Crystal, Symmetry, Case, Functional, Remark, Result
LaRhAsF (101) surface, P4/nmm, film thickness 10.9 Å, DFT-r2SCAN, -, density of states within about 0.2 eV of the Fermi level 0.303 states/eV per atom
LaY2Sc2, -, "(101) thin film, about 12 Å thick, orientation given in the ordered crystal's axes, with zirconium in place of the outermost scandium", DFT-r2SCAN, -, density of states within about 0.2 eV of the Fermi level 1.471 states/eV per atom
Y5AuTe4, I4/m, "(001) surface, 6.1 Å film", r2SCAN+SOC, doubtful, density of states within about 0.2 eV of the Fermi level 0.667 states/eV per atom
ZrTi2V2N5 (110) surface, I4/mmm, film thickness 8.5 Å, TM, -, density of states within about 0.2 eV of the Fermi level 0.557 states/eV per atom
Y3AuZn2 (11-20) surface, P-3m1, film thickness 7.5 Å, DFT-HSE06, -, density of states within about 0.2 eV of the Fermi level 0.799 states/eV per atom
MgYRh (10-10) surface, P-62m, film thickness 6.3 Å, DFT-PBEsol, -, density of states within about 0.2 eV of the Fermi level 0.406 states/eV per atom
TiRu5Al4 (110) surface, P4/mmm, film thickness 8.5 Å, DFT-HSE06, -, density of states within about 0.2 eV of the Fermi level 0.509 states/eV per atom
Nb3Pd, -, "(010) thin film, ~9 Å thick ({110} of the parent cubic lattice), outermost Nb replaced by Cr", DFT-PBEsol, doubtful, density of states within about 0.2 eV of the Fermi level 0.961 states/eV per atom; spin polarisation near the Fermi level -11.56 %; largest spin moment on one atom 3.090 μB